Calculated properties

| formula | system | functional | remark | result |
|---|---|---|---|---|
| clean TiN (100) facet | reaction LaCp3 → La(C5H5)2* + C5H5* (LaCp3 = tris(cyclopentadienyl)lanthanum) at a full inhibitor layer of butanethiol (bound by BuSH → C4H9S* + ½ H2; 5.6 per nm²), 1.78 nm² cell | rev-vdW-DF2//r2SCAN+rVV10 | not checked against measurements; a surface atom is drawn up, over an unknown barrier; its electronic state is in doubt; the inhibitors move aside, over an unknown barrier; the reference layer relaxed to a lower form; the top may be a constrained point on the way into the layer | transition-state level, with the zero of energy at the separated reactants 8.52 eV; inhibitor-induced shift in transition-state energy (inhibited minus uninhibited surface, each at its best site) 9.06 eV |
| bare W(110) | reaction MoF6 → MoF5* + F* at a full inhibitor layer of ethanol (bound by EtOH → C2H5O* + ½ H2; 6.7 per nm²), 1.48 nm² cell | rev-vdW-DF2//r2SCAN+rVV10 | not checked against measurements; from a constrained structure, not a true saddle; the top may be a constrained point on the way into the layer | transition-state level, with the zero of energy at the separated reactants -0.56 eV; inhibitor-induced shift in transition-state energy (inhibited minus uninhibited surface, each at its best site) 2.05 eV |
| (001)-oriented monoclinic HfO2 with an aminated surface of 3.8 NH2 bridges and 3.8 OH bridges per nm² | reaction N-H* + HfCl4 → N-HfCl3* + HCl at a full inhibitor layer of aniline (bound by aniline + NH2* → C6H6N* + NH3; 3.8 per nm²), less one molecule per cell,, 1.06 nm² cell | rev-vdW-DF2//r2SCAN+rVV10 | not checked against measurements; the slab has a lower form | transition-state level, with the zero of energy at the separated reactants -0.12 eV; Ea from the adsorbed state 1.36 eV; inhibitor-induced shift in transition-state energy (inhibited minus uninhibited surface, each at its best site) 0.38 eV; reaction energy with the products still adsorbed, referenced to the separated reactants -0.55 eV; ΔE_rxn (separated reactants → separated products) -0.27 eV |
| clean Cu(111) | reaction Ru(EtCp)2 → C14H17Ru* + H* (by C-H scission; Ru(EtCp)2 = bis(ethylcyclopentadienyl)ruthenium) at a full inhibitor layer of butylsilane (bound by SiH3(nBu) → SiC4H11* + ½ H2; 6.1 per nm²), 1.48 nm² cell | rev-vdW-DF2//r2SCAN+rVV10 | not checked against measurements; a surface atom is drawn up, over an unknown barrier; from a constrained structure, not a true saddle | transition-state level, with the zero of energy at the separated reactants 4.47 eV; Ea from the adsorbed state 4.91 eV; inhibitor-induced shift in transition-state energy (inhibited minus uninhibited surface, each at its best site) 4.13 eV |
| clean Ru(0001) | reaction Ru(tmm)(CO)3 → Ru(tmm)(CO)3* (between the inhibitors; Ru(tmm)(CO)3 = tricarbonyl(trimethylenemethane)ruthenium) at a full inhibitor layer of (3-aminopropyl)triethoxysilane (bound by APTES → SiC9H22NO3* + ½ H2; 1.3 per nm²), 1.57 nm² cell | r2SCAN+rVV10 | not checked against measurements; the top may be a constrained point on the way into the layer | transition-state level, with the zero of energy at the separated reactants -0.32 eV; Ea from the adsorbed state 0.29 eV |